Computed values

ThO2 (No. 225), geometry optimized with r2SCAN by HISS => calculated least direct gap 6.99 eV; vs lab value: band gap 5.75 eV
NbF5 (No. 12) by revPBE+D3 => calculated least direct gap 4.93 eV
half-Heusler TiCoSb by PBE+D3 => calculated least direct gap 1.81 eV
Ca4GdO(BO3)3 (No. 8) by r²SCAN0 => calculated least direct gap 7.27 eV
tetragonal ErPO4 by HSEsol (remark: 4f levels left out) => calculated least direct gap 8.15 eV
BaSn2S5 (No. 56), based on the r²SCAN-rVV10 crystal structure by G₀W₀@r²SCAN, plus r²SCAN's shift by spin-orbit coupling => calculated least direct gap 2.84 eV
KIn(TeO3)2 (No. 62) by HSE06+D3 => calculated least direct gap 3.96 eV
Aurivillius-phase SrBi2Nb2O9 (No. 36), geometry optimized with r2SCAN by DD-RSH-CAM with spin-orbit coupling => calculated least direct gap 4.41 eV; vs lab value: band gap 3.43 eV (orthorhombic)